Simulation summary

compound & symmetry & case & functional & remark & electron affinity χ [eV] \\
\hline
BaHfS3 & Pnma & (001) surface, ending in 2 S over S, from the bulk band edges & HSE & - & 4.6 \\
monoclinic Sn2WO5 (010) & No. 14 & terminated by O over Sn, from the bulk band edges & HSE & - & 3.6 \\
monoclinic Co3AsO8 (11-1) & No. 12 & terminated by 2 O over 2 Co, from the bulk band edges & r²SCAN+U & - & 5.5 \\
CsTmCdTe3 & Cmcm & (010) surface, ending in half a plane of Cs over 2 Te, from the bulk band edges & r²SCAN+rVV10 & 4f levels left out & 0.9 \\
Zn2GeO4 & R-3 & (21-31) surface, ending in Zn over Zn and O, from the bulk band edges & r²SCAN & - & 4.7 \\
monoclinic CH3CoNa3O7P2 (110) & No. 11 & terminated by H over NaO (out of NaHO2) and O, from the bulk band edges & HSE & - & 0.5 \\
orthorhombic BaZn2(BO3)2 (001) & No. 19 & terminated by a half layer of O over Ba, B, O, Zn, 3 O, Zn, BO, BO, Zn, 3 O, Zn, O, B, Ba, 2 O and Ba, from the bulk band edges & HSE & - & 1.3 \\
β-selenium(IV) oxide (100) & No. 26 & terminated by a half layer of SeO over O, from the bulk band edges & HSE & - & 2.8 \\
monoclinic bismuth triselenide (Bi2Se3) & No. 11 & (100) slab, terminated by Se over BiSe, from the bulk band edges & r²SCAN+rVV10 & - & 4.5 \\
In2Si2O7 & C2/m & (110) surface, ending in 2 O over In, from the bulk band edges & r²SCAN & - & 4.2 \\
trigonal CaMg5As4 (10-12) & No. 164 & terminated by Mg over Mg and As, from the bulk band edges & HSE & - & 2.3 \\
tetragonal Cu2CdSiS4 (105) & No. 121 & terminated by Cu over S and Cd, from the bulk band edges & r²SCAN & - & 3.8 \\